Relaxed structures from a DFT study of C on Si's site at the Si core of the basal 90° Shockley partial in SiC (P63mc)

They can include metastable forms and reference structures, such as a clean host or a free molecule. Learned potentials proposed many of the starting structures, and made any amorphous part.

The defect in the dipole's cell (C449Si447, charge +2), relaxed in r2SCAN:
896
Lattice="19.5304 -20.1947 -1.4829 17.7455 20.1947 1.5496 0 0 12.3107" pbc="T T T"
C 7.009 -2.979 -0.085
Si 5.329 -2.253 -0.103
C 19.094 -17.968 -0.028
Si 20.895 -17.344 -0.031
C 15.684 -15.425 -0.008
C 20.978 -15.45 -0.009
Si 17.46 -14.799 -0.005
Si 22.772 -14.827 -0.003
C 17.496 -12.907 0.014
C 22.812 -12.92 0.022
Si 15.735 -12.277 0.016
Si 21.04 -12.286 0.02
Si 26.387 -12.318 0.045
C 10.428 -10.419 0.025
C 15.735 -10.398 0.033
C 21.053 -10.388 0.038
Si 13.963 -9.78 0.034
Si 19.274 -9.759 0.04
Si 24.62 -9.751 0.047
C 8.648 -7.953 0.006
Si 10.421 -7.357 0.038
C 31.812 -5.308 0.036
Si 6.934 -4.851 -0.033
Si 28.188 -4.597 0.04
C 33.733 -2.809 0.003
C 28.167 -2.629 0.01
Si 31.976 -2.143 -0.004
C 26.399 -10.398 0.051
C 13.943 -7.902 0.051
C 19.256 -7.86 0.057
C 24.619 -7.829 0.06
C 29.977 -7.834 0.057
Si 15.698 -7.259 0.059
Si 21.028 -7.229 0.062
Si 26.401 -7.184 0.061
C 10.414 -5.509 0.061
C 15.649 -5.375 0.082
C 20.981 -5.331 0.078
C 26.388 -5.252 0.072
Si 12.14 -4.819 0.083
Si 17.396 -4.728 0.085
Si 22.752 -4.69 0.081
C 12.085 -2.935 0.13
C 17.285 -2.834 0.106
C 22.656 -2.785 0.091
Si 15.484 -2.22 0.119
Si 20.814 -2.191 0.099
Si 26.264 -2.093 0.127
C 15.26 -0.334 0.146
C 20.61 -0.303 0.116
Si 18.776 0.328 0.114
Si 10.32 -2.408 0.155
Si 13.427 0.278 0.194
Si 24.125 0.391 0.167
C 25.944 -0.227 0.28
C 9.897 -0.575 0.451
C 8.307 -0.559 1.1
C 29.522 -0.096 1.169
C 4.432 -2.874 1.449
Si 7.889 -2.391 1.441
C 2.92 -0.317 1.416
Si 4.752 0.293 1.367
Si 31.368 0.404 1.413
C 4.931 2.184 1.431
Si 6.773 2.766 1.438
Si 18.238 -17.332 1.513
C 23.651 -15.471 1.532
C 18.321 -15.441 1.531
Si 14.833 -14.774 1.534
Si 20.106 -14.811 1.534
Si 7.767 -7.349 1.538
C 7.78 -5.495 1.521
C 30.977 -2.731 1.535
Si 2.707 -2.212 1.453
Si 34.666 -2.183 1.535
Si 29.19 -2.008 1.475
C 34.868 -0.289 1.506
Si 36.675 0.335 1.511
C 31.586 2.279 1.512
Si 33.36 2.885 1.522
Si 28.181 2.979 1.519
C 6.816 4.675 1.494
C 28.186 4.835 1.533
Si 29.949 5.444 1.545
Si 10.431 10.43 1.545
C 15.798 12.313 1.531
C 21.099 12.286 1.534
Si 17.583 12.935 1.528
Si 22.871 12.89 1.535
Si 12.243 12.975 1.533
C 17.641 14.827 1.508
C 22.907 14.765 1.512
Si 14.1 15.487 1.509
Si 19.432 15.455 1.502
C 19.547 17.352 1.471
Si 17.804 17.997 1.475
C 14.855 -12.895 1.553
C 20.148 -12.912 1.555
C 25.485 -12.946 1.576
Si 13.092 -12.273 1.554
Si 18.381 -12.282 1.557
Si 23.71 -12.297 1.566
C 13.087 -10.409 1.569
C 18.388 -10.392 1.575
C 23.725 -10.388 1.582
Si 11.313 -9.808 1.567
Si 16.614 -9.765 1.576
Si 21.943 -9.755 1.582
Si 27.291 -9.752 1.592
C 11.303 -7.948 1.577
C 16.591 -7.875 1.595
C 21.931 -7.848 1.598
C 27.297 -7.818 1.598
Si 13.055 -7.299 1.592
Si 18.355 -7.243 1.599
Si 23.709 -7.212 1.601
Si 29.082 -7.179 1.591
C 13.022 -5.425 1.618
C 18.303 -5.352 1.619
C 23.672 -5.307 1.617
C 29.094 -5.239 1.58
Si 9.543 -4.918 1.601
Si 14.755 -4.753 1.626
Si 20.061 -4.714 1.621
Si 25.451 -4.652 1.622
Si 30.917 -4.649 1.567
C 19.951 -2.817 1.636
Si 18.134 -2.202 1.643
Si 23.508 -2.158 1.646
C 10.509 2.084 1.647
C 15.941 2.202 1.643
C 21.256 2.233 1.633
C 26.434 2.374 1.644
Si 12.302 2.768 1.644
Si 17.698 2.842 1.632
Si 22.988 2.886 1.637
C 12.236 4.671 1.602
C 17.614 4.728 1.605
C 22.923 4.764 1.604
Si 8.623 5.284 1.56
Si 14.018 5.332 1.6
Si 19.374 5.373 1.602
Si 24.663 5.436 1.595
C 8.634 7.217 1.554
C 13.992 7.239 1.577
C 19.339 7.262 1.58
C 24.643 7.3 1.577
C 29.952 7.312 1.562
Si 12.203 7.862 1.568
Si 17.555 7.885 1.576
Si 22.869 7.903 1.578
Si 28.182 7.921 1.565
C 12.208 9.776 1.551
C 17.55 9.774 1.556
C 22.857 9.769 1.562
Si 15.775 10.41 1.551
Si 21.088 10.402 1.555
Si 26.398 10.381 1.566
C 9.557 -3.088 1.666
C 14.656 -2.86 1.656
C 25.365 -2.747 1.651
Si 12.869 -2.261 1.678
C 17.934 -0.316 1.653
C 23.263 -0.273 1.672
Si 16.109 0.31 1.673
Si 21.443 0.346 1.657
C 12.58 -0.379 1.76
Si 10.704 0.185 1.89
Si 26.649 0.537 1.904
Si 7.488 0.206 2.748
Si 28.825 0.561 2.8
C 5.614 -0.36 2.877
Si 20.892 -17.345 3.047
Si 6.934 -4.851 3.045
C 7.008 -2.979 2.993
Si 5.329 -2.253 2.975
C 32.186 -0.257 2.982
Si 2.062 0.322 2.966
Si 34.007 0.353 3.029
C 7.681 2.104 2.967
C 2.231 2.214 2.986
Si 4.049 2.826 2.979
Si 5.926 5.33 3.034
C 14.973 14.844 3.05
C 20.286 14.81 3.046
Si 22.068 15.425 3.042
Si 16.777 15.467 3.044
C 16.888 17.365 3.02
C 19.087 -17.969 3.051
C 20.976 -15.451 3.07
C 15.682 -15.426 3.07
Si 17.459 -14.8 3.073
Si 22.771 -14.828 3.075
C 17.496 -12.908 3.093
C 22.811 -12.921 3.1
Si 15.735 -12.275 3.095
Si 21.039 -12.287 3.099
Si 26.387 -12.318 3.122
C 10.427 -10.422 3.103
C 15.735 -10.397 3.112
C 21.052 -10.389 3.116
C 26.398 -10.397 3.128
Si 13.963 -9.78 3.112
Si 19.273 -9.76 3.118
Si 24.619 -9.75 3.125
C 8.648 -7.954 3.084
C 13.943 -7.902 3.129
C 19.253 -7.861 3.136
C 24.617 -7.829 3.138
C 29.973 -7.827 3.129
Si 10.421 -7.357 3.116
Si 15.698 -7.259 3.137
Si 21.025 -7.232 3.14
Si 26.401 -7.183 3.14
C 10.414 -5.509 3.139
C 31.807 -5.311 3.105
Si 28.181 -4.578 3.109
C 33.72 -2.806 3.075
C 28.164 -2.587 3.074
Si 31.953 -2.146 3.061
C 34.194 2.24 3.058
C 29.012 2.396 3.055
Si 9.542 2.691 3.138
Si 30.769 2.948 3.055
C 9.526 4.625 3.117
C 14.935 4.71 3.145
C 20.276 4.742 3.143
C 25.546 4.829 3.133
C 30.81 4.815 3.08
Si 11.318 5.295 3.131
Si 16.706 5.357 3.14
Si 22.026 5.392 3.138
Si 27.305 5.454 3.088
C 11.309 7.219 3.109
C 16.671 7.254 3.118
C 21.996 7.272 3.119
C 27.297 7.314 3.099
Si 9.528 7.861 3.094
Si 14.882 7.874 3.113
Si 20.217 7.891 3.116
Si 25.523 7.913 3.112
C 9.536 9.786 3.083
C 14.882 9.774 3.093
C 20.207 9.771 3.097
C 25.512 9.77 3.106
Si 13.104 10.416 3.087
Si 18.436 10.408 3.092
Si 23.739 10.39 3.098
C 13.127 12.33 3.071
C 18.456 12.303 3.071
C 23.74 12.26 3.079
Si 14.92 12.946 3.068
Si 20.233 12.922 3.069
C 15.65 -5.375 3.16
C 20.975 -5.335 3.157
C 26.386 -5.256 3.152
Si 12.14 -4.82 3.161
Si 17.397 -4.728 3.162
Si 22.743 -4.695 3.16
C 12.086 -2.935 3.207
C 17.289 -2.833 3.183
C 22.633 -2.795 3.18
Si 10.32 -2.408 3.233
Si 15.486 -2.219 3.196
Si 20.802 -2.187 3.179
Si 26.232 -2.086 3.2
C 15.263 -0.334 3.222
C 20.589 -0.301 3.186
Si 18.774 0.327 3.188
Si 24.047 0.374 3.243
C 13.247 2.17 3.196
C 18.607 2.217 3.173
C 23.867 2.262 3.179
Si 15.017 2.819 3.178
Si 20.352 2.859 3.166
Si 25.567 2.975 3.167
Si 13.429 0.278 3.271
C 25.83 -0.231 3.371
C 9.897 -0.575 3.529
C 8.308 -0.559 4.177
C 29.595 -0.201 4.398
Si 4.752 0.293 4.445
C 4.431 -2.874 4.527
Si 7.889 -2.391 4.519
Si 2.707 -2.212 4.531
C 2.92 -0.317 4.495
Si 31.384 0.389 4.519
C 4.931 2.183 4.509
Si 6.773 2.766 4.516
C 17.99 19.894 4.534
Si 18.232 -17.333 4.593
C 23.651 -15.472 4.61
C 18.318 -15.442 4.61
Si 14.829 -14.778 4.611
Si 20.104 -14.812 4.612
C 14.853 -12.898 4.63
C 20.147 -12.913 4.634
Si 13.09 -12.275 4.632
Si 18.381 -12.283 4.635
Si 23.71 -12.297 4.644
C 13.086 -10.41 4.648
Si 11.313 -9.809 4.645
Si 7.767 -7.349 4.616
C 7.78 -5.495 4.599
Si 30.923 -4.664 4.642
C 30.987 -2.761 4.612
Si 34.654 -2.184 4.609
Si 29.204 -2.063 4.579
C 34.835 -0.288 4.584
Si 36.659 0.335 4.588
C 31.576 2.273 4.588
Si 33.353 2.883 4.598
Si 28.167 3.021 4.603
C 6.816 4.675 4.571
C 28.177 4.862 4.624
Si 8.623 5.284 4.638
Si 29.949 5.451 4.621
C 8.634 7.217 4.631
C 29.953 7.315 4.64
Si 12.202 7.863 4.646
Si 28.181 7.917 4.642
C 12.206 9.778 4.627
C 17.55 9.774 4.634
C 22.857 9.769 4.639
Si 10.43 10.433 4.621
Si 15.775 10.41 4.628
Si 21.088 10.402 4.633
Si 26.398 10.38 4.644
C 15.799 12.312 4.609
C 21.099 12.286 4.612
Si 17.583 12.935 4.606
Si 22.871 12.89 4.613
Si 12.241 12.975 4.605
C 17.641 14.828 4.586
C 22.907 14.765 4.59
Si 14.095 15.488 4.583
Si 19.432 15.455 4.58
C 19.547 17.352 4.55
Si 17.803 17.998 4.554
C 25.485 -12.946 4.654
C 18.388 -10.393 4.654
C 23.725 -10.388 4.659
Si 16.614 -9.765 4.655
Si 21.942 -9.756 4.659
Si 27.291 -9.752 4.67
C 11.303 -7.949 4.655
C 16.591 -7.875 4.673
C 21.93 -7.848 4.676
C 27.296 -7.819 4.676
Si 13.055 -7.299 4.67
Si 18.355 -7.242 4.678
Si 23.708 -7.213 4.679
Si 29.081 -7.178 4.665
C 13.022 -5.426 4.696
C 18.303 -5.352 4.698
C 23.669 -5.308 4.697
C 29.091 -5.236 4.652
Si 9.543 -4.918 4.679
Si 14.755 -4.753 4.703
Si 20.061 -4.713 4.701
Si 25.448 -4.657 4.7
C 9.557 -3.088 4.743
C 14.657 -2.859 4.733
C 19.951 -2.815 4.722
C 25.353 -2.753 4.734
Si 18.133 -2.201 4.724
Si 23.491 -2.162 4.725
C 17.932 -0.314 4.733
Si 21.404 0.347 4.728
C 10.509 2.084 4.725
C 15.94 2.203 4.722
C 21.245 2.235 4.71
C 26.425 2.389 4.708
Si 12.302 2.768 4.722
Si 17.697 2.842 4.708
Si 22.974 2.893 4.699
C 12.236 4.671 4.679
C 17.615 4.729 4.683
C 22.92 4.768 4.681
Si 14.018 5.332 4.677
Si 19.374 5.373 4.677
Si 24.662 5.438 4.668
C 13.991 7.24 4.654
C 19.339 7.262 4.657
C 24.644 7.301 4.656
Si 17.556 7.884 4.653
Si 22.869 7.902 4.654
Si 12.869 -2.261 4.755
C 12.581 -0.378 4.837
C 23.197 -0.28 4.754
Si 16.108 0.311 4.752
Si 26.606 0.549 4.934
Si 10.704 0.185 4.968
Si 7.489 0.206 5.825
Si 28.781 0.541 5.9
C 5.615 -0.36 5.955
Si 2.059 0.322 6.041
C 7.682 2.104 6.045
C 19.088 -17.97 6.127
Si 20.892 -17.346 6.124
C 20.976 -15.451 6.147
C 15.676 -15.43 6.148
Si 6.934 -4.851 6.122
C 7.009 -2.979 6.071
Si 5.33 -2.253 6.053
Si 31.951 -2.156 6.141
C 32.16 -0.261 6.1
Si 33.994 0.352 6.125
C 2.23 2.213 6.063
C 34.183 2.238 6.14
C 28.999 2.377 6.125
Si 4.049 2.825 6.056
Si 30.76 2.942 6.128
Si 5.926 5.33 6.111
C 13.126 12.331 6.146
C 18.456 12.303 6.149
Si 14.919 12.947 6.144
Si 20.233 12.922 6.147
C 14.971 14.845 6.125
C 20.286 14.81 6.124
Si 22.068 15.424 6.12
Si 16.774 15.469 6.12
C 16.881 17.368 6.096
Si 17.456 -14.802 6.152
Si 22.771 -14.828 6.152
C 17.494 -12.909 6.171
C 22.811 -12.921 6.178
Si 15.733 -12.278 6.173
Si 21.039 -12.286 6.177
Si 26.387 -12.319 6.2
C 10.428 -10.423 6.182
C 15.735 -10.399 6.19
C 21.052 -10.389 6.195
C 26.398 -10.398 6.205
Si 13.963 -9.78 6.19
Si 19.273 -9.759 6.196
Si 24.62 -9.751 6.202
C 8.649 -7.954 6.161
C 13.943 -7.902 6.207
C 19.255 -7.86 6.214
C 24.618 -7.829 6.216
C 29.975 -7.832 6.202
Si 10.421 -7.357 6.193
Si 15.698 -7.259 6.215
Si 21.027 -7.229 6.218
Si 26.401 -7.185 6.22
C 10.414 -5.509 6.216
C 15.649 -5.375 6.238
C 20.979 -5.331 6.237
C 26.386 -5.254 6.234
C 31.811 -5.318 6.183
Si 12.14 -4.819 6.238
Si 17.396 -4.727 6.241
Si 22.75 -4.692 6.244
Si 28.182 -4.595 6.19
C 33.718 -2.807 6.154
C 28.164 -2.61 6.163
Si 9.542 2.691 6.215
Si 20.346 2.865 6.24
Si 25.558 2.986 6.222
C 9.526 4.625 6.194
C 14.936 4.71 6.222
C 20.275 4.745 6.222
C 25.544 4.83 6.215
C 30.804 4.809 6.156
Si 11.318 5.295 6.208
Si 16.706 5.357 6.217
Si 22.024 5.399 6.211
Si 27.303 5.46 6.173
C 11.309 7.219 6.186
C 16.671 7.254 6.195
C 21.996 7.275 6.196
C 27.296 7.316 6.183
Si 9.528 7.861 6.171
Si 14.882 7.874 6.19
Si 20.217 7.892 6.193
Si 25.522 7.913 6.192
C 9.536 9.786 6.159
C 14.882 9.774 6.17
C 20.207 9.772 6.175
C 25.512 9.769 6.185
Si 13.104 10.416 6.163
Si 18.436 10.408 6.169
Si 23.738 10.389 6.176
C 23.74 12.259 6.157
C 12.086 -2.935 6.285
C 17.286 -2.833 6.262
C 22.648 -2.787 6.277
Si 10.32 -2.408 6.31
Si 15.484 -2.219 6.274
Si 20.804 -2.189 6.266
Si 26.232 -2.106 6.266
C 15.262 -0.333 6.301
C 20.583 -0.3 6.274
Si 13.428 0.279 6.349
Si 18.762 0.329 6.273
Si 23.988 0.389 6.278
C 13.247 2.17 6.274
C 18.605 2.219 6.253
C 23.856 2.272 6.25
Si 15.017 2.819 6.256
C 25.764 -0.243 6.404
C 9.897 -0.575 6.606
C 8.308 -0.559 7.255
Si 4.753 0.293 7.521
C 4.431 -2.874 7.603
Si 7.889 -2.391 7.596
Si 2.707 -2.212 7.608
C 2.92 -0.317 7.569
C 29.428 -0.196 7.586
Si 31.336 0.399 7.63
C 4.931 2.183 7.586
Si 6.773 2.766 7.593
C 6.816 4.675 7.649
C 19.544 17.352 7.627
Si 17.799 17.998 7.63
C 17.983 19.893 7.607
Si 18.235 -17.333 7.668
C 23.651 -15.471 7.687
C 18.318 -15.442 7.687
Si 14.824 -14.785 7.69
Si 20.105 -14.812 7.69
C 14.849 -12.903 7.708
C 20.147 -12.912 7.711
C 25.486 -12.946 7.731
Si 13.089 -12.275 7.71
Si 18.38 -12.282 7.713
Si 23.711 -12.297 7.722
C 13.086 -10.411 7.724
C 18.388 -10.393 7.731
C 23.726 -10.388 7.737
Si 11.313 -9.808 7.723
Si 16.614 -9.766 7.732
Si 21.945 -9.753 7.737
Si 27.292 -9.755 7.747
C 11.303 -7.948 7.732
Si 7.767 -7.349 7.693
Si 13.055 -7.299 7.748
Si 29.086 -7.19 7.739
C 7.78 -5.495 7.676
C 29.103 -5.259 7.724
Si 30.926 -4.67 7.718
C 30.989 -2.757 7.688
Si 34.654 -2.185 7.688
Si 29.199 -2.1 7.681
C 34.841 -0.29 7.663
Si 36.662 0.335 7.666
C 31.553 2.272 7.672
Si 33.345 2.88 7.68
Si 28.177 2.987 7.684
C 28.171 4.833 7.707
Si 8.623 5.284 7.715
Si 29.944 5.44 7.7
C 8.634 7.217 7.709
C 13.992 7.24 7.732
C 19.339 7.263 7.736
C 24.646 7.295 7.738
C 29.949 7.307 7.719
Si 12.203 7.862 7.723
Si 17.555 7.885 7.731
Si 22.869 7.9 7.734
Si 28.18 7.917 7.722
C 12.207 9.777 7.705
C 17.55 9.774 7.711
C 22.858 9.767 7.718
Si 10.43 10.431 7.696
Si 15.774 10.41 7.706
Si 21.088 10.401 7.711
Si 26.398 10.38 7.722
C 15.798 12.313 7.686
C 21.1 12.286 7.69
Si 17.582 12.935 7.684
Si 22.871 12.89 7.691
Si 12.242 12.97 7.683
C 17.639 14.829 7.663
C 22.907 14.765 7.667
Si 14.095 15.486 7.66
Si 19.431 15.455 7.657
C 16.591 -7.875 7.751
C 21.936 -7.843 7.754
C 27.299 -7.824 7.753
Si 18.355 -7.242 7.755
Si 23.716 -7.208 7.758
C 13.022 -5.425 7.773
C 18.302 -5.352 7.776
C 23.685 -5.295 7.778
Si 9.543 -4.918 7.757
Si 14.754 -4.753 7.781
Si 20.06 -4.713 7.779
Si 25.471 -4.643 7.793
C 9.557 -3.088 7.821
C 14.656 -2.859 7.811
C 19.946 -2.815 7.801
C 25.414 -2.705 7.85
Si 12.868 -2.261 7.833
Si 18.129 -2.201 7.803
Si 23.524 -2.167 7.824
C 17.928 -0.314 7.816
C 23.229 -0.269 7.84
Si 16.105 0.311 7.832
Si 21.376 0.363 7.815
C 10.509 2.084 7.802
C 15.94 2.203 7.801
C 21.247 2.244 7.79
C 26.42 2.359 7.779
Si 12.302 2.768 7.8
Si 17.696 2.843 7.788
Si 22.967 2.922 7.763
C 12.236 4.671 7.757
C 17.615 4.729 7.762
C 22.919 4.78 7.758
Si 14.018 5.332 7.755
Si 19.374 5.375 7.756
Si 24.667 5.432 7.755
C 12.58 -0.378 7.915
Si 26.333 0.569 7.928
Si 10.704 0.185 8.046
Si 7.489 0.206 8.903
C 5.614 -0.36 9.032
C 7.009 -2.979 9.148
Si 5.329 -2.253 9.13
Si 2.063 0.322 9.117
C 7.682 2.104 9.122
C 2.231 2.213 9.14
Si 4.05 2.825 9.133
C 19.092 -17.969 9.203
Si 20.894 -17.345 9.201
C 20.977 -15.451 9.224
C 15.68 -15.427 9.225
Si 17.458 -14.8 9.229
Si 22.772 -14.827 9.23
C 17.494 -12.908 9.248
C 8.649 -7.953 9.239
Si 6.934 -4.851 9.2
C 33.719 -2.805 9.234
Si 31.951 -2.155 9.225
C 32.156 -0.261 9.176
Si 33.999 0.351 9.199
Si 28.813 0.492 9.197
C 34.186 2.237 9.214
C 28.96 2.337 9.226
Si 30.75 2.925 9.221
C 30.792 4.795 9.238
Si 5.926 5.33 9.189
Si 9.529 7.861 9.248
C 9.537 9.785 9.237
C 14.882 9.774 9.248
Si 13.104 10.415 9.242
Si 18.436 10.409 9.247
C 13.125 12.33 9.226
C 18.456 12.303 9.226
C 23.74 12.259 9.235
Si 14.918 12.947 9.222
Si 20.233 12.922 9.224
C 14.97 14.846 9.204
C 20.286 14.81 9.201
Si 22.068 15.424 9.197
Si 16.774 15.468 9.198
C 16.881 17.367 9.175
C 22.812 -12.921 9.255
Si 15.732 -12.28 9.25
Si 21.04 -12.285 9.254
Si 26.387 -12.319 9.278
C 10.428 -10.421 9.258
C 15.734 -10.4 9.267
C 21.053 -10.387 9.272
C 26.399 -10.398 9.283
Si 13.963 -9.781 9.267
Si 19.274 -9.759 9.273
Si 24.621 -9.751 9.28
C 13.943 -7.903 9.284
C 19.256 -7.86 9.291
C 24.622 -7.828 9.293
C 29.975 -7.833 9.284
Si 10.421 -7.357 9.271
Si 15.698 -7.259 9.292
Si 21.028 -7.229 9.295
Si 26.407 -7.189 9.296
C 10.413 -5.509 9.294
C 15.649 -5.375 9.315
C 20.98 -5.332 9.313
C 26.41 -5.26 9.31
C 31.809 -5.313 9.264
Si 12.14 -4.819 9.316
Si 17.395 -4.728 9.318
Si 22.749 -4.692 9.319
Si 28.228 -4.632 9.281
C 17.284 -2.833 9.34
C 22.642 -2.789 9.344
C 28.276 -2.701 9.267
Si 20.803 -2.189 9.34
C 18.609 2.22 9.332
C 23.85 2.322 9.335
Si 9.542 2.691 9.293
Si 15.017 2.82 9.335
Si 20.349 2.869 9.327
C 9.526 4.625 9.272
C 14.935 4.711 9.3
C 20.276 4.746 9.301
C 25.554 4.805 9.3
Si 11.318 5.295 9.286
Si 16.706 5.358 9.296
Si 22.024 5.398 9.298
Si 27.309 5.452 9.258
C 11.31 7.219 9.264
C 16.671 7.254 9.273
C 21.995 7.274 9.276
C 27.296 7.31 9.261
Si 14.882 7.874 9.268
Si 20.216 7.892 9.272
Si 25.523 7.913 9.27
C 20.207 9.771 9.253
C 25.513 9.769 9.262
Si 23.739 10.389 9.254
C 12.085 -2.935 9.363
Si 10.32 -2.408 9.388
Si 15.483 -2.219 9.352
Si 26.457 -2.118 9.359
C 15.26 -0.334 9.38
C 20.592 -0.297 9.359
Si 13.427 0.279 9.427
Si 18.764 0.329 9.354
Si 23.816 0.514 9.367
C 13.246 2.17 9.351
Si 25.6 2.954 9.366
C 26.797 -0.208 9.497
C 9.897 -0.574 9.684
C 8.307 -0.559 10.333
C 2.921 -0.317 10.647
Si 4.753 0.293 10.599
Si 18.241 -17.33 10.746
C 4.432 -2.874 10.681
Si 7.889 -2.391 10.674
Si 2.708 -2.212 10.685
C 34.859 -0.29 10.732
Si 36.671 0.335 10.738
Si 31.391 0.402 10.738
C 4.932 2.184 10.663
C 31.581 2.275 10.747
Si 6.774 2.766 10.671
C 6.816 4.675 10.726
C 17.64 14.828 10.74
C 22.907 14.765 10.744
Si 14.096 15.487 10.74
Si 19.432 15.455 10.735
C 19.546 17.352 10.704
Si 17.802 17.997 10.707
C 17.991 19.893 10.682
C 23.652 -15.471 10.764
C 18.322 -15.44 10.764
Si 14.826 -14.785 10.769
Si 20.107 -14.811 10.767
C 14.85 -12.903 10.786
C 20.148 -12.911 10.788
C 25.486 -12.946 10.809
Si 13.09 -12.273 10.789
Si 18.381 -12.281 10.79
Si 23.711 -12.297 10.799
C 13.087 -10.41 10.803
C 18.389 -10.392 10.808
C 23.726 -10.388 10.814
Si 11.313 -9.808 10.8
Si 16.614 -9.765 10.809
Si 21.945 -9.753 10.814
Si 27.292 -9.755 10.826
C 11.303 -7.948 10.81
C 16.591 -7.875 10.828
C 21.936 -7.843 10.831
C 27.3 -7.824 10.833
Si 7.767 -7.349 10.771
Si 13.055 -7.299 10.825
Si 18.355 -7.242 10.832
Si 23.717 -7.207 10.835
Si 29.089 -7.192 10.829
C 7.779 -5.495 10.754
C 23.687 -5.294 10.849
C 29.109 -5.265 10.825
Si 9.542 -4.917 10.834
Si 30.928 -4.663 10.806
Si 25.473 -4.637 10.845
C 31 -2.747 10.786
Si 34.662 -2.184 10.767
Si 29.225 -2.057 10.813
C 29.544 -0.107 10.822
Si 33.358 2.885 10.757
Si 28.193 3.014 10.795
C 12.236 4.671 10.835
C 17.615 4.729 10.839
C 22.921 4.778 10.843
C 28.186 4.85 10.794
Si 8.624 5.284 10.793
Si 14.018 5.332 10.833
Si 19.374 5.375 10.837
Si 24.667 5.435 10.835
Si 29.95 5.448 10.784
C 8.635 7.217 10.787
C 13.992 7.24 10.81
C 19.339 7.263 10.814
C 24.646 7.297 10.81
C 29.953 7.312 10.797
Si 12.203 7.862 10.801
Si 17.555 7.885 10.809
Si 22.869 7.901 10.812
Si 28.181 7.919 10.801
C 12.207 9.776 10.783
C 17.55 9.774 10.789
C 22.858 9.768 10.795
Si 10.431 10.43 10.776
Si 15.774 10.41 10.784
Si 21.088 10.402 10.788
Si 26.398 10.381 10.8
C 15.798 12.313 10.764
C 21.099 12.286 10.767
Si 17.583 12.935 10.761
Si 22.871 12.89 10.768
Si 12.242 12.972 10.763
C 13.021 -5.425 10.851
C 18.302 -5.352 10.852
Si 14.754 -4.753 10.859
Si 20.06 -4.714 10.856
C 9.557 -3.088 10.898
C 14.655 -2.86 10.889
C 19.947 -2.816 10.874
C 25.42 -2.695 10.856
Si 12.868 -2.261 10.911
Si 18.13 -2.202 10.879
Si 23.542 -2.165 10.864
C 17.93 -0.315 10.893
C 23.32 -0.271 10.909
Si 16.106 0.311 10.909
Si 21.416 0.36 10.897
C 10.509 2.084 10.88
C 15.941 2.203 10.878
C 21.256 2.241 10.87
C 26.472 2.344 10.908
Si 12.302 2.768 10.877
Si 17.697 2.843 10.867
Si 22.975 2.916 10.901
C 12.579 -0.378 10.993
Si 10.703 0.185 11.123
Si 26.944 0.581 11.302
Si 7.488 0.207 11.981
C 5.614 -0.359 12.11
C 28.857 0.625 12.093
C 32.244 -0.26 12.243
Si 2.064 0.322 12.196
C 7.681 2.104 12.2
C 2.232 2.214 12.218
Si 4.05 2.826 12.211
Si 34.036 0.353 12.274
C 29.024 2.23 12.266
C 34.199 2.241 12.291
Si 30.763 2.917 12.293
C 9.526 4.625 12.35
C 30.796 4.794 12.314
Si 5.926 5.33 12.267
Si 27.305 5.464 12.334
C 11.31 7.219 12.342
C 27.296 7.319 12.337
Si 9.529 7.861 12.327
Si 14.882 7.874 12.346
Si 20.216 7.892 12.35
Si 25.522 7.915 12.347
C 9.538 9.785 12.316
C 14.881 9.774 12.326
C 20.207 9.772 12.33
C 25.512 9.771 12.339
Si 13.104 10.416 12.32
Si 18.436 10.409 12.325
Si 23.738 10.39 12.332
C 13.125 12.332 12.305
C 18.456 12.303 12.304
C 23.74 12.26 12.312
Si 14.919 12.947 12.3
Si 20.233 12.922 12.302
C 14.971 14.845 12.282
C 20.286 14.81 12.279
Si 22.068 15.424 12.275
Si 16.776 15.468 12.276
C 16.886 17.366 12.252
C 13.246 2.17 12.429
C 18.61 2.218 12.407
C 23.883 2.268 12.411
Si 9.542 2.691 12.371
Si 15.017 2.819 12.412
Si 20.352 2.862 12.41
Si 25.584 2.975 12.422
C 14.935 4.71 12.378
C 20.276 4.743 12.378
C 25.55 4.827 12.37
Si 11.318 5.295 12.364
Si 16.705 5.357 12.374
Si 22.024 5.397 12.38
C 16.671 7.254 12.351
C 21.995 7.274 12.354
C 17.992 19.893 13.761
